Simulation summary

formula; symmetry; theory; mixing enthalpy with respect to P63 Bi3CuSiSe7 and P63 Bi3CuGeSe7 [meV/atom]
trigonal Bi6Cu2SiGeSe14; P3, trigonal; PBEsol; 0.191